Computed values

| crystal | case | theory | remark | transition-state destabilization relative to the clean surface, both energies referenced to the gas (positive = less stable) [eV] |
|---|---|---|---|---|
| dissociation of adsorbed HCOOH into adsorbed HCO and adsorbed OH on Mo(321) bearing 1.8 acetylacetonate ligands per nm² | 1.67 nm² cell, acac: acetylacetonate | r²SCAN+rVV10//rev-vdW-DF2 | the same calculation in rev-vdW-DF2 missed its lab check on clean surfaces' barriers; the layer has a lower arrangement that the search missed; the clean surface's cell may differ in width | 0.04 |